Formula & Symmetry & Case & Theory & Remark & Result \\
\hline
SrPtIn & - & (001) film, about 14 Å thick (on the ordered crystal's own axes), with Au for the outermost Pt & SG4 & - & electronic DOS in a window of about ±0.2 eV centered on the Fermi energy 0.563 states/eV per atom \\
GaAl$_3$N$_3$As & P3m1 & - & PBEsol & - & electronic DOS in a window of about ±0.2 eV centered on the Fermi energy 0.140 states/eV per atom \\
intermetallic VMo$_6$ & R$\bar{3}$m & - & r2SCAN+rVV10 & - & electronic DOS in a window of about ±0.2 eV centered on the Fermi energy 0.494 states/eV per atom \\
K$_2$NaZnF$_6$ (potassium sodium zinc fluoride) & Fm$\bar{3}$m & - & BEEF-vdW & - & electronic DOS in a window of about ±0.2 eV centered on the Fermi energy 0.848 states/eV per atom \\
KOsOCl$_4$ & C2/m & freestanding sheet, 1L & r2SCAN+D3(BJ) & doubtful & electronic DOS in a window of about ±0.2 eV centered on the Fermi energy 0.600 states/eV per atom; spin polarization near E$_F$ -60.94 %; largest atomic spin magnetic moment 0.219 Bohr magnetons \\
Ni2AgSi & P4/mmm & (110) surface, 3.9 Å film & r2SCAN & - & electronic DOS in a window of about ±0.2 eV centered on the Fermi energy 0.585 states/eV per atom \\
intermetallic Pt$_4$Au$_5$ & I4/mmm & (110) surface plane, 6.0 Å thick film & HSE06 & - & electronic DOS in a window of about ±0.2 eV centered on the Fermi energy 0.470 states/eV per atom \\
TiNb3 & Fm-3m & (110) surface, 13.8 Å film & HSE06 & - & electronic DOS in a window of about ±0.2 eV centered on the Fermi energy 1.204 states/eV per atom \\
MAX-phase V$_2$CGe & - & (11$\bar{2}$0) surface plane, 5.9 Å thick film & r2SCAN & - & electronic DOS in a window of about ±0.2 eV centered on the Fermi energy 0.718 states/eV per atom \\
intermetallic SrIn$_5$ & P6/mmm & (11$\bar{2}$0) surface plane, 10.3 Å thick film & BLYP & doubtful & electronic DOS in a window of about ±0.2 eV centered on the Fermi energy 0.515 states/eV per atom \\
intermetallic CrIr$_3$ & Pmmn & - & TM & - & electronic DOS in a window of about ±0.2 eV centered on the Fermi energy 0.910 states/eV per atom \\
Hf$_2$TaS$_4$Se$_2$ & C2/m & - & SCAN+rVV10 & - & electronic DOS in a window of about ±0.2 eV centered on the Fermi energy 0.327 states/eV per atom \\
BaPt$_2$As$_2$ (barium platinum arsenide) & I4/mmm & - & LDA & - & electronic DOS in a window of about ±0.2 eV centered on the Fermi energy 0.527 states/eV per atom \\
Ta3Ni2 & I4/mmm & - & r2SCAN & - & electronic DOS in a window of about ±0.2 eV centered on the Fermi energy 0.697 states/eV per atom \\
intermetallic Ti$_2$TaMo$_2$ & R$\bar{3}$m & - & r2SCAN+SOC & - & electronic DOS in a window of about ±0.2 eV centered on the Fermi energy 1.106 states/eV per atom \\
intermetallic YbAu$_2$ & I4/mmm & (110) surface plane, 7.8 Å thick film & r2SCAN+D4 & doubtful & electronic DOS in a window of about ±0.2 eV centered on the Fermi energy 0.261 states/eV per atom \\